DFT results

When ordered Ta0.75Nb0.25Se2 in R3m is calculated with vdW-DF3-opt2 (remark: doubtful: the cell and its end members may not have kept one structure), the mixing energy relative to TaSe2 and NbSe2 in the R3m structure is -1.775 meV/atom.